tetragonal YTiGa (P4/nmm) | r2SCAN | ω$_{p}$: 2.85 eV | √⟨v_F²⟩: 3.32 ×10⁵ m/s | ρ$_{0λ}$ product: 21.8 ×10⁻¹⁶ Ω m² | plasma frequency along the direction where it is lowest: 1.89 eV | maximum plasma frequency: 3.23 eV | resistivity scaling figure of merit ρλ for the best axis: 17.4 ×10⁻¹⁶ Ω m²
tetragonal Ti$_{3}$Fe$_{2}$Cu (P4/mmm) | r2SCAN | ω$_{p}$: 4.63 eV | √⟨v_F²⟩: 3.83 ×10⁵ m/s | ρ$_{0λ}$ product: 9.88 ×10⁻¹⁶ Ω m² | plasma frequency along the direction where it is lowest: 4.35 eV | maximum plasma frequency: 4.76 eV | resistivity scaling figure of merit ρλ for the best axis: 9.25 ×10⁻¹⁶ Ω m²
orthorhombic Pt$_{5}$Cu$_{2}$In (Pbam) | r2SCAN | ω$_{p}$: 4.07 eV | √⟨v_F²⟩: 4.36 ×10⁵ m/s | ρ$_{0λ}$ product: 14.3 ×10⁻¹⁶ Ω m² | plasma frequency along the direction where it is lowest: 3.87 eV | maximum plasma frequency: 4.22 eV | resistivity scaling figure of merit ρλ for the best axis: 13.2 ×10⁻¹⁶ Ω m²
EuNiGe2 (Cmcm) | r2SCAN | ω$_{p}$: 2.93 eV | √⟨v_F²⟩: 3.14 ×10⁵ m/s | ρ$_{0λ}$ product: 19.4 ×10⁻¹⁶ Ω m² | plasma frequency along the direction where it is lowest: 2.44 eV | maximum plasma frequency: 3.25 eV | resistivity scaling figure of merit ρλ for the best axis: 15.4 ×10⁻¹⁶ Ω m²
tetragonal Y$_{8}$Sc (I4/mmm) | r2SCAN | ω$_{p}$: 1.58 eV | √⟨v_F²⟩: 1.72 ×10⁵ m/s | ρ$_{0λ}$ product: 37.2 ×10⁻¹⁶ Ω m² | plasma frequency along the direction where it is lowest: 1.41 eV | maximum plasma frequency: 1.88 eV | resistivity scaling figure of merit ρλ for the best axis: 25.9 ×10⁻¹⁶ Ω m²
orthorhombic TaIrSi (Pnma) | r2SCAN | ω$_{p}$: 1.93 eV | √⟨v_F²⟩: 3.45 ×10⁵ m/s | ρ$_{0λ}$ product: 47.5 ×10⁻¹⁶ Ω m² | plasma frequency along the direction where it is lowest: 1.63 eV | maximum plasma frequency: 2.24 eV | resistivity scaling figure of merit ρλ for the best axis: 35.4 ×10⁻¹⁶ Ω m²
monoclinic Fe$_{3}$PdAs$_{4}$ (Pm) | r2SCAN | ω$_{p}$: 2.26 eV | √⟨v_F²⟩: 3.16 ×10⁵ m/s | ρ$_{0λ}$ product: 33.9 ×10⁻¹⁶ Ω m² | plasma frequency along the direction where it is lowest: 1.94 eV | maximum plasma frequency: 2.54 eV | resistivity scaling figure of merit ρλ for the best axis: 29.1 ×10⁻¹⁶ Ω m²
rhombohedral BaSrIrCu (R3m) | r²SCAN+rVV10 | ω$_{p}$: 2.14 eV | √⟨v_F²⟩: 4.01 ×10⁵ m/s | ρ$_{0λ}$ product: 47.1 ×10⁻¹⁶ Ω m² | plasma frequency along the direction where it is lowest: 1.90 eV | maximum plasma frequency: 2.57 eV | resistivity scaling figure of merit ρλ for the best axis: 35.7 ×10⁻¹⁶ Ω m²
orthorhombic Y$_{3}$MgPd$_{3}$ (Cmcm) | r2SCAN | ω$_{p}$: 3.34 eV | √⟨v_F²⟩: 3.93 ×10⁵ m/s | ρ$_{0λ}$ product: 18.7 ×10⁻¹⁶ Ω m² | plasma frequency along the direction where it is lowest: 2.11 eV | maximum plasma frequency: 4.53 eV | resistivity scaling figure of merit ρλ for the best axis: 11.0 ×10⁻¹⁶ Ω m²
hexagonal Gd$_{3}$Pt$_{2}$Tl$_{3}$ (P$\bar{6}$2m) | r2SCAN | ω$_{p}$: 2.96 eV | √⟨v_F²⟩: 3.90 ×10⁵ m/s | ρ$_{0λ}$ product: 24.6 ×10⁻¹⁶ Ω m² | plasma frequency along the direction where it is lowest: 2.30 eV | maximum plasma frequency: 3.97 eV | resistivity scaling figure of merit ρλ for the best axis: 15.2 ×10⁻¹⁶ Ω m²
monoclinic Ti$_{2}$Mo$_{4}$In$_{3}$C$_{3}$ (C2/c) | r2SCAN | ω$_{p}$: 2.49 eV | √⟨v_F²⟩: 2.70 ×10⁵ m/s | ρ$_{0λ}$ product: 22.4 ×10⁻¹⁶ Ω m² | plasma frequency along the direction where it is lowest: 2.00 eV | maximum plasma frequency: 2.84 eV | resistivity scaling figure of merit ρλ for the best axis: 18.1 ×10⁻¹⁶ Ω m²
monoclinic Sr$_{6}$IrCu (C2/m) | r²SCAN+rVV10 | ω$_{p}$: 2.51 eV | √⟨v_F²⟩: 3.95 ×10⁵ m/s | ρ$_{0λ}$ product: 32.2 ×10⁻¹⁶ Ω m² | plasma frequency along the direction where it is lowest: 2.34 eV | maximum plasma frequency: 2.70 eV | resistivity scaling figure of merit ρλ for the best axis: 26.5 ×10⁻¹⁶ Ω m²
orthorhombic La$_{5}$Sn$_{2}$Si$_{2}$ (Cmce) | r2SCAN | ω$_{p}$: 1.12 eV | √⟨v_F²⟩: 2.08 ×10⁵ m/s | ρ$_{0λ}$ product: 93.6 ×10⁻¹⁶ Ω m² | plasma frequency along the direction where it is lowest: 0.73 eV | maximum plasma frequency: 1.36 eV | resistivity scaling figure of merit ρλ for the best axis: 70.3 ×10⁻¹⁶ Ω m²
rhombohedral Mo$_{3}$C$_{2}$ (R$\bar{3}$c) | r2SCAN | ω$_{p}$: 4.49 eV | √⟨v_F²⟩: 3.40 ×10⁵ m/s | ρ$_{0λ}$ product: 8.82 ×10⁻¹⁶ Ω m² | plasma frequency along the direction where it is lowest: 4.49 eV | maximum plasma frequency: 4.50 eV | resistivity scaling figure of merit ρλ for the best axis: 8.44 ×10⁻¹⁶ Ω m²
orthorhombic V$_{6}$Cr$_{5}$Ga (Immm) | r2SCAN | ω$_{p}$: 3.21 eV | √⟨v_F²⟩: 2.36 ×10⁵ m/s | ρ$_{0λ}$ product: 12.5 ×10⁻¹⁶ Ω m² | plasma frequency along the direction where it is lowest: 3.03 eV | maximum plasma frequency: 3.52 eV | resistivity scaling figure of merit ρλ for the best axis: 10.3 ×10⁻¹⁶ Ω m²
hexagonal Zr$_{6}$RhIn$_{2}$ (P$\bar{6}$2m) | r2SCAN | ω$_{p}$: 3.27 eV | √⟨v_F²⟩: 2.92 ×10⁵ m/s | ρ$_{0λ}$ product: 15.9 ×10⁻¹⁶ Ω m² | plasma frequency along the direction where it is lowest: 1.88 eV | maximum plasma frequency: 4.99 eV | resistivity scaling figure of merit ρλ for the best axis: 8.01 ×10⁻¹⁶ Ω m²
orthorhombic La$_{3}$Al$_{3}$Si$_{2}$ (Cmcm) | r2SCAN | ω$_{p}$: 2.51 eV | √⟨v_F²⟩: 3.08 ×10⁵ m/s | ρ$_{0λ}$ product: 26.7 ×10⁻¹⁶ Ω m² | plasma frequency along the direction where it is lowest: 2.40 eV | maximum plasma frequency: 2.59 eV | resistivity scaling figure of merit ρλ for the best axis: 25.1 ×10⁻¹⁶ Ω m²
orthorhombic VMnP (Pnma) | r2SCAN | ω$_{p}$: 2.87 eV | √⟨v_F²⟩: 2.54 ×10⁵ m/s | ρ$_{0λ}$ product: 16.1 ×10⁻¹⁶ Ω m² | plasma frequency along the direction where it is lowest: 2.78 eV | maximum plasma frequency: 3.03 eV | resistivity scaling figure of merit ρλ for the best axis: 14.0 ×10⁻¹⁶ Ω m²
orthorhombic Y$_{2}$ScCu$_{4}$Ge$_{2}$Si$_{2}$ (Immm) | r2SCAN | ω$_{p}$: 3.17 eV | √⟨v_F²⟩: 6.07 ×10⁵ m/s | ρ$_{0λ}$ product: 31.5 ×10⁻¹⁶ Ω m² | plasma frequency along the direction where it is lowest: 2.32 eV | maximum plasma frequency: 4.02 eV | resistivity scaling figure of merit ρλ for the best axis: 21.8 ×10⁻¹⁶ Ω m²
Ba2InPbP (P21/m) | r²SCAN+rVV10 | ω$_{p}$: 0.33 eV | √⟨v_F²⟩: 2.63 ×10⁵ m/s | plasma frequency along the direction where it is lowest: 0.16 eV | maximum plasma frequency: 0.50 eV | resistivity scaling figure of merit ρλ for the best axis: 722 ×10⁻¹⁶ Ω m²
orthorhombic Sc$_{6}$Ir$_{5}$Pd (Cmmm) | r2SCAN | ω$_{p}$: 3.83 eV | √⟨v_F²⟩: 5.29 ×10⁵ m/s | ρ$_{0λ}$ product: 19.9 ×10⁻¹⁶ Ω m² | plasma frequency along the direction where it is lowest: 2.78 eV | maximum plasma frequency: 4.35 eV | resistivity scaling figure of merit ρλ for the best axis: 15.7 ×10⁻¹⁶ Ω m²
Ce2Ir3Cu (R-3m) | r2SCAN | ω$_{p}$: 2.40 eV | √⟨v_F²⟩: 1.91 ×10⁵ m/s | ρ$_{0λ}$ product: 18.4 ×10⁻¹⁶ Ω m² | plasma frequency along the direction where it is lowest: 2.37 eV | maximum plasma frequency: 2.41 eV | resistivity scaling figure of merit ρλ for the best axis: 18.1 ×10⁻¹⁶ Ω m²
orthorhombic Y$_{2}$NiAu$_{3}$ (Pmm2) | r2SCAN | ω$_{p}$: 4.77 eV | √⟨v_F²⟩: 5.34 ×10⁵ m/s | ρ$_{0λ}$ product: 12.2 ×10⁻¹⁶ Ω m² | plasma frequency along the direction where it is lowest: 4.29 eV | maximum plasma frequency: 5.06 eV | resistivity scaling figure of merit ρλ for the best axis: 10.9 ×10⁻¹⁶ Ω m²
cubic Cu$_{7}$Zn (Fm$\bar{3}$m) | r2SCAN | ω$_{p}$: 8.54 eV | √⟨v_F²⟩: 10.7 ×10⁵ m/s | ρ$_{0λ}$ product: 7.43 ×10⁻¹⁶ Ω m²
tetragonal Ca$_{2}$CuZn (P4/mmm) | r2SCAN | ω$_{p}$: 5.95 eV | √⟨v_F²⟩: 6.48 ×10⁵ m/s | ρ$_{0λ}$ product: 10.4 ×10⁻¹⁶ Ω m² | plasma frequency along the direction where it is lowest: 5.93 eV | maximum plasma frequency: 6.00 eV | resistivity scaling figure of merit ρλ for the best axis: 10.3 ×10⁻¹⁶ Ω m²
tetragonal Sr$_{2}$Pd$_{4}$Bi$_{3}$As (P$\bar{4}$m2) | r2SCAN | ω$_{p}$: 3.82 eV | √⟨v_F²⟩: 5.30 ×10⁵ m/s | ρ$_{0λ}$ product: 20.4 ×10⁻¹⁶ Ω m² | plasma frequency along the direction where it is lowest: 1.74 eV | maximum plasma frequency: 4.51 eV | resistivity scaling figure of merit ρλ for the best axis: 14.9 ×10⁻¹⁶ Ω m²
Rh4IrZn (Pmmm) | r2SCAN | ω$_{p}$: 5.52 eV | √⟨v_F²⟩: 3.64 ×10⁵ m/s | ρ$_{0λ}$ product: 6.51 ×10⁻¹⁶ Ω m² | plasma frequency along the direction where it is lowest: 4.77 eV | maximum plasma frequency: 6.59 eV | resistivity scaling figure of merit ρλ for the best axis: 4.90 ×10⁻¹⁶ Ω m²
orthorhombic Nb$_{6}$Mo$_{5}$Ru (Immm) | r2SCAN | ω$_{p}$: 6.23 eV | √⟨v_F²⟩: 6.66 ×10⁵ m/s | ρ$_{0λ}$ product: 8.95 ×10⁻¹⁶ Ω m² | plasma frequency along the direction where it is lowest: 5.81 eV | maximum plasma frequency: 6.68 eV | resistivity scaling figure of merit ρλ for the best axis: 8.05 ×10⁻¹⁶ Ω m²
hexagonal AcPd$_{2}$Al$_{3}$ (P6/mmm) | r2SCAN | ω$_{p}$: 5.42 eV | √⟨v_F²⟩: 7.11 ×10⁵ m/s | ρ$_{0λ}$ product: 12.8 ×10⁻¹⁶ Ω m² | plasma frequency along the direction where it is lowest: 5.06 eV | maximum plasma frequency: 5.58 eV | resistivity scaling figure of merit ρλ for the best axis: 11.7 ×10⁻¹⁶ Ω m²
orthorhombic LaNi$_{4}$Sn$_{6}$ (Fmm2) | r2SCAN | ω$_{p}$: 3.24 eV | √⟨v_F²⟩: 4.15 ×10⁵ m/s | ρ$_{0λ}$ product: 20.7 ×10⁻¹⁶ Ω m² | plasma frequency along the direction where it is lowest: 2.98 eV | maximum plasma frequency: 3.55 eV | resistivity scaling figure of merit ρλ for the best axis: 17.4 ×10⁻¹⁶ Ω m²
orthorhombic CaMg$_{3}$In$_{7}$ (Cmcm) | r2SCAN | ω$_{p}$: 4.77 eV | √⟨v_F²⟩: 7.70 ×10⁵ m/s | ρ$_{0λ}$ product: 18.3 ×10⁻¹⁶ Ω m² | plasma frequency along the direction where it is lowest: 3.83 eV | maximum plasma frequency: 5.86 eV | resistivity scaling figure of merit ρλ for the best axis: 13.1 ×10⁻¹⁶ Ω m²
tetragonal TaCuAu$_{4}$ (P4/mmm) | r2SCAN | ω$_{p}$: 6.05 eV | √⟨v_F²⟩: 7.26 ×10⁵ m/s | ρ$_{0λ}$ product: 10.4 ×10⁻¹⁶ Ω m² | plasma frequency along the direction where it is lowest: 4.62 eV | maximum plasma frequency: 6.65 eV | resistivity scaling figure of merit ρλ for the best axis: 8.69 ×10⁻¹⁶ Ω m²